Simulation summary

Task: estimate the r²SCAN result for Ta3Sn in contact with amorphous ZrO2 (remark: a learned potential made the glass; this method failed a lab check: effective work function on HfO₂).
Answer: gate electrode EWF 4.188 eV

Task: estimate the r²SCAN result for crystalline HfNb in contact with amorphous HfO2, with 4.5 interfacial O atoms per nm² (remark: a learned potential made the glass; this method failed its lab check).
Answer: gate electrode EWF 3.580 eV

Q: What does r²SCAN give for crystalline Rh3Pt in contact with amorphous Al2O3, with 2 interfacial O atoms per nm² (remark: a learned potential made the glass; this method failed its lab check)?
A: The gate electrode EWF is 5.641 eV.

Q: What does r²SCAN give for crystalline Hf3NbN4 in contact with amorphous Al2O3, with 2 interfacial O atoms per nm² (remark: a learned potential made the glass; this method failed its lab check)?
A: The gate electrode EWF is 3.741 eV.

Task: estimate the r²SCAN result for Ba3Rh on amorphous Al2O3 (remark: a learned potential made the glass; this method failed a lab check: effective work function on HfO₂).
Answer: gate electrode EWF 3.216 eV

Q: What does r²SCAN give for crystalline RuW in contact with amorphous ZrO2, with 7 interfacial O atoms per nm² (remark: a learned potential made the glass; this method failed its lab check)?
A: The gate electrode EWF is 4.713 eV.

Q: What does r²SCAN give for crystalline HfNbN2 on amorphous Al2O3 with 2 O/nm² between them (remark: a learned potential made the glass; this method failed its lab check)?
A: The gate electrode EWF is 4.032 eV.

Q: What does r²SCAN give for crystalline OsZn in contact with amorphous Al2O3 (remark: a learned potential made the glass; this method failed its lab check)?
A: The gate electrode EWF is 4.652 eV.